First-principles data

Compound, Space group, Method, Cell volume per atom [Å³ per atom]
PdAg3, P-6m2, DFT-LDA, 15.6